Simulation summary

Task: estimate the r2SCAN+rVV10 result for Cs₂PtAs₂S₆ (No. 147).
Answer: volume 26.3 Å³ per atom

Task: estimate the r²SCAN result for Ca₂Zn₇Ga (No. 115).
Answer: volume 18.6 Å³ per atom

Task: estimate the r2SCAN+rVV10 result for NaAg2ScBr6 (R3).
Answer: volume 27.2 Å³ per atom

Task: estimate the r²SCAN result for BaCa₃Si₁₀O₆N₁₂ (No. 1).
Answer: volume 12.1 Å³ per atom